With rev-vdW-DF2, we obtain for Ta_3 adsorbed on F-covered α-cristobalite SiO<sub>2</sub>(101) (4.9 F/nm²) (lowest form found, unreacted with the surface) (remark: the same calculation in r2SCAN+rVV10 missed its lab check; rests on an intact structure that is metastable against reacting with the surface; the flat form isn't level) an average adatom–adatom binding energy per atom of the cluster, isolated-adatom reference (positive = attractive) of 3.93 eV, a formation energy per atom with respect to bulk metal of 4.15 eV and a per-atom atomization energy of the supported cluster, to free atoms and the bare surface of 4.11 eV.
Calculations on Mo3 cluster on Ag(111) (lowest form found, unreacted with the surface) with RPBE (remark: the same calculation in r2SCAN+rVV10 missed its lab check) yield an average adatom–adatom binding energy per atom of the cluster, isolated-adatom reference (positive = attractive) of 1.69 eV, a ΔE for detaching one adatom to infinite separation on the surface of 2.19 eV, a formation energy per atom with respect to bulk metal of 2.52 eV and a per-atom atomization energy of the supported cluster, to free atoms and the bare surface of 3.13 eV.
Calculations on a 2-atom Bi cluster on Mo(110) (lowest form found, unreacted with the surface) with r2SCAN+rVV10 (remark: this method missed its lab check) yield an average adatom–adatom binding energy per atom of the cluster, isolated-adatom reference (positive = attractive) of -0.07 eV, a ΔE for detaching one adatom to infinite separation on the surface of -0.14 eV and a per-atom atomization energy of the supported cluster, to free atoms and the bare surface of 4.32 eV.
Calculations on a 2-atom Mo cluster on bare TiN(100) (lowest form found, unreacted with the surface) with r2SCAN+rVV10 (remark: this method missed its lab check) yield an average adatom–adatom binding energy per atom of the cluster, isolated-adatom reference (positive = attractive) of 1.15 eV, a ΔE for detaching one adatom to infinite separation on the surface of 2.30 eV, a formation energy per atom with respect to bulk metal of 2.85 eV and a per-atom atomization energy of the supported cluster, to free atoms and the bare surface of 3.14 eV.
Calculations on Ta_6/Si(100)-p(2×2), clean, asymmetric dimers (lowest form found, unreacted with the surface) with rev-vdW-DF2 (remark: the same calculation in r2SCAN+rVV10 missed its lab check; may include a change of the surface itself; an atom lies within the surface; a larger cell may hold a lower, longer shape; rests on an intact structure that is metastable against reacting with the surface; the flat form isn't level) yield an average adatom–adatom binding energy per atom of the cluster, isolated-adatom reference (positive = attractive) of 0.62 eV and a ΔE for detaching one adatom to infinite separation on the surface of 1.45 eV.
Calculations on a 2-atom Sn cluster on monolayer WSe2 (lowest form found, unreacted with the surface) with r2SCAN+rVV10 (remark: this method missed its lab check) yield an average adatom–adatom binding energy per atom of the cluster, isolated-adatom reference (positive = attractive) of 0.82 eV, a ΔE for detaching one adatom to infinite separation on the surface of 1.65 eV and a per-atom atomization energy of the supported cluster, to free atoms and the bare surface of 1.80 eV.
With PBEsol, we obtain for Ir_4 cluster on the clean AlN(10-10) surface (lowest form found, unreacted with the surface) (remark: the same calculation in r2SCAN+rVV10 missed its lab check; a larger cell may hold a lower, longer shape; the flat form isn't level) an average adatom–adatom binding energy per atom of the cluster, isolated-adatom reference (positive = attractive) of 1.55 eV, a ΔE for detaching one adatom to infinite separation on the surface of 1.79 eV, a formation energy per atom with respect to bulk metal of 2.31 eV, a per-atom atomization energy of the supported cluster, to free atoms and the bare surface of 6.07 eV and a ΔE of fission into supported clusters of size 2 and 2 of 2.21 eV.
Calculations on a 2-atom Ti cluster on bare W-terminated WC(0001) (lowest form found, unreacted with the surface) with r2SCAN+rVV10 (remark: this method missed its lab check) yield an average adatom–adatom binding energy per atom of the cluster, isolated-adatom reference (positive = attractive) of -0.01 eV, a ΔE for detaching one adatom to infinite separation on the surface of -0.01 eV, a formation energy per atom with respect to bulk metal of 0.19 eV and a per-atom atomization energy of the supported cluster, to free atoms and the bare surface of 4.68 eV.
Calculations on a 3-atom Ni cluster on Ru(0001), with a full layer of H in fcc hollows (lowest form found, including any reaction with the surface) with r2SCAN+rVV10 (remark: this method missed its lab check; it reacts with the surface, and a lower structure may well be missing) yield an average adatom–adatom binding energy per atom of the cluster, isolated-adatom reference (positive = attractive) of 0.85 eV, a formation energy per atom with respect to bulk metal of 0.72 eV and a per-atom atomization energy of the supported cluster, to free atoms and the bare surface of 4.13 eV.
With RPBE, we obtain for a 2-atom Ta cluster on θ-TaN(0001), with a full layer of NH in the places of the next N (lowest form found, including any reaction with the surface) (remark: the same calculation in r2SCAN+rVV10 missed its lab check; it reacts with the surface, and a lower structure may well be missing; an idealized termination) an average adatom–adatom binding energy per atom of the cluster, isolated-adatom reference (positive = attractive) of 0.17 eV, a formation energy per atom with respect to bulk metal of -0.44 eV and a per-atom atomization energy of the supported cluster, to free atoms and the bare surface of 7.92 eV.
With rev-vdW-DF2, we obtain for Ag_3/Gr (lowest form found, unreacted with the surface) (remark: the same calculation in r2SCAN+rVV10 missed its lab check; a cluster changed between flat and heaped in this method) an average adatom–adatom binding energy per atom of the cluster, isolated-adatom reference (positive = attractive) of 0.93 eV, a ΔE for detaching one adatom to infinite separation on the surface of 0.98 eV, a formation energy per atom with respect to bulk metal of 1.66 eV and a per-atom atomization energy of the supported cluster, to free atoms and the bare surface of 1.11 eV.
With PBEsol, we obtain for Mo_4 supported on single-layer h-BN (lowest form found, unreacted with the surface) (remark: the same calculation in r2SCAN+rVV10 missed its lab check) an average adatom–adatom binding energy per atom of the cluster, isolated-adatom reference (positive = attractive) of 3.35 eV, a ΔE for detaching one adatom to infinite separation on the surface of 4.74 eV, a formation energy per atom with respect to bulk metal of 3.62 eV, a per-atom atomization energy of the supported cluster, to free atoms and the bare surface of 3.50 eV and a ΔE of fission into supported clusters of size 2 and 2 of 4.08 eV.
Calculations on Al_2 cluster on the clean MgO(100) surface (lowest form found, unreacted with the surface) with rev-vdW-DF2 (remark: the same calculation in r2SCAN+rVV10 missed its lab check) yield an average adatom–adatom binding energy per atom of the cluster, isolated-adatom reference (positive = attractive) of 0.60 eV, a ΔE for detaching one adatom to infinite separation on the surface of 1.20 eV, a formation energy per atom with respect to bulk metal of 1.50 eV and a per-atom atomization energy of the supported cluster, to free atoms and the bare surface of 1.84 eV.
With PBEsol, we obtain for Cu_6 cluster on the clean InP(110) surface (lowest form found, unreacted with the surface) (remark: the same calculation in r2SCAN+rVV10 missed its lab check; an atom lies within the surface; may include a change of the surface itself; includes the cost of raising sunken adatoms to the surface; rests on an intact structure that is metastable against reacting with the surface) an average adatom–adatom binding energy per atom of the cluster, isolated-adatom reference (positive = attractive) of 0.47 eV and a ΔE for detaching one adatom to infinite separation on the surface of 0.52 eV.
With r2SCAN+rVV10, we obtain for Bi_4 cluster on the clean m-HfO<sub>2</sub>(-111) surface (lowest form found, unreacted with the surface) (remark: this method missed its lab check) an average adatom–adatom binding energy per atom of the cluster, isolated-adatom reference (positive = attractive) of 1.32 eV, a ΔE for detaching one adatom to infinite separation on the surface of 1.84 eV, a per-atom atomization energy of the supported cluster, to free atoms and the bare surface of 2.28 eV and a ΔE of fission into supported clusters of size 2 and 2 of 1.85 eV.
With rev-vdW-DF2, we obtain for monolayer MoS<sub>2</sub> with an adsorbed Nb_6 cluster (lowest form found, unreacted with the surface) (remark: the same calculation in r2SCAN+rVV10 missed its lab check) an average adatom–adatom binding energy per atom of the cluster, isolated-adatom reference (positive = attractive) of 2.34 eV and a formation energy per atom with respect to bulk metal of 2.05 eV.